| Formula | Space group | Method | Remark | Result |
|---|---|---|---|---|
| Y2CrNiSi4 | Pmmn | r2SCAN meta-GGA | - | largest atomic moment 2.85 μB; magnetisation 0.00 T; size of the spin polarisation at Fermi level 0.00 %; lead of parallel spins over the best other order -245 meV per magnetic atom |
| BiTiSiO5 | P4/nmm | r²SCAN+U+rVV10 | the magnetic order is undecided | largest atomic moment 0.16 μB; magnetisation 0.09 T; size of the spin polarisation at Fermi level 97 % |
| NiTiTe4 | P4/nbm | r²SCAN+rVV10 | the magnetic order is undecided | largest atomic moment 0.10 μB; magnetisation 0.01 T; size of the spin polarisation at Fermi level 40 %; lead of parallel spins over the best other order 0.0 meV per magnetic atom |
| Cu3Pd(P2O7)2 | P-1 | r²SCAN+rVV10 | the magnetic order is undecided | largest atomic moment 0.71 μB; magnetisation 0.05 T; lead of parallel spins over the best other order -12 meV per magnetic atom |
| TiFeIrSi | F-43m | r2SCAN meta-GGA | - | largest atomic moment 1.81 μB; magnetisation 0.00 T; size of the spin polarisation at Fermi level 0.00 %; lead of parallel spins over the best other order -92 meV per magnetic atom |
| Ba5C2F2 | C2/m | r2SCAN meta-GGA | - | largest atomic moment 0.05 μB; magnetisation 0.02 T; size of the spin polarisation at Fermi level 16 % |
| InRhVO6 | Pm | r2SCAN meta-GGA | the magnetic order is undecided | largest atomic moment 0.43 μB; magnetisation 0.06 T; size of the spin polarisation at Fermi level 12 %; lead of parallel spins over the best other order -3 meV per magnetic atom |
| YTiRuO6 | P-31c | r2SCAN meta-GGA | - | largest atomic moment 1.58 μB; magnetisation 0.00 T; lead of parallel spins over the best other order -14.6 meV per magnetic atom |